Cu₂NpRuO₈ (Cmmm); r²SCAN; density of states at the Fermi level with spin-orbit coupling: 0.18 per eV per atom
C₁₈H₄₈Si₄Sn (R3); r²SCAN+rVV10; normalized first moment of the occupied C 2p projected density of states about the VBM: -4.20 eV; n(H 1s) per atom summed over filled states: 0.6; normalized first moment of the occupied H 1s projected density of states about the VBM: -4.43 eV
Ca₄Al₂N (I4₁/amd); r²SCAN; unscreened plasma frequency: 2.47 eV; rms band velocity at the Fermi level: 4.61 ×10⁵ m/s; figure of merit ρ0λ: 38.6 ×10⁻¹⁶ Ω m²; minimum plasma energy ħω_p: 1.67 eV; maximum plasma frequency: 2.78 eV; ρλ product along the best axis: 29.4 ×10⁻¹⁶ Ω m²
Fe₆RhPd₁₂ (R3̄); r²SCAN; average volume per atom: 14 Å^3/atom
ScNi12B6 (R-3m); r²SCAN; C_abs/V of a small sphere in water (400–700 nm): 19 μm²/μm³; C_abs/V of a small sphere in water (700–1350 nm): 5.3 μm²/μm³
Mg₂Ir₃Ge (R3̄m); r²SCAN; Im ε_inter at ħω = 3 eV: 13; Im ε_inter at ħω = 5 eV: 5.3
Ta₅S₈ (P6₃/mmc); r²SCAN; formation energy from the elements: -1.2 eV/atom
C₁₃H₁₀BrN₃ (P2₁); r²SCAN+rVV10; energy offset between the first and second valence bands: 0.00 eV
C3H9Cl3N2Si (P21/c); r²SCAN+rVV10; avg. Bader vol. (N): 11.2 Å3; avg. Bader vol. (H): 6.7 Å3; avg. Bader vol. (Si): 4.0 Å3; avg. Bader vol. (C): 9.2 Å3; avg. Bader vol. (Cl): 32.4 Å3
C₂₈H₂₄N₈O₁₀Zn (P1̄); r²SCAN+rVV10; O–H nearest-neighbor distance: 0.97 Å; N–H nearest-neighbor distance: 1.03 Å; C–H nearest-neighbor distance: 1.08 Å; C–O nearest-neighbor distance: 1.23 Å; C–N nearest-neighbor distance: 1.33 Å; C–C nearest-neighbor distance: 1.37 Å
Sc6IrCu5 (Cmmm); r²SCAN; average Bader charge of Sc: 1.52 e; average Bader charge of Ir: -2.35 e; average Bader charge of Cu: -1.35 e
Hf₅Fe₄Pt (P4/mmm); r²SCAN; avg. Bader vol. (Hf): 13.9 Å3; avg. Bader vol. (Fe): 17.3 Å3; avg. Bader vol. (Pt): 22.4 Å3
parapierrotite (TlSb₅S₈); r²SCAN+rVV10; formation energy from the elements: -0.3 eV/atom
FeV4O12 (P1); r²SCAN+U; m*h,∥c: 2.3 m_e; hole effective mass mh* at 13° from [010]: 28 m_e
K3Na3MnCl8 (R-3m); r²SCAN+U+rVV10; Curie–Weiss temperature: -1.4 K
CdC2H3PO3·H2O (Pmn21); r²SCAN+rVV10; electron band mass: 1.40 m_e